Calculated properties

Crystal; Case; Functional; Remark; Anisotropic part (A∥ − A_iso)/2 of the ⁶³Cu hyperfine interaction [MHz]
ZnO; Cu_Zn-Mg_Zn complex, charge 0, spin 1/2, about C1 symmetry, nucleus: Cu with 4 O at 1.89 to 2.04 Å, part of the defect and with the most spin; DD-PBE0 on HSE06 geometries; "transition-metal guests' couplings missed their lab check; the orbital term is left out, and may be large"; 281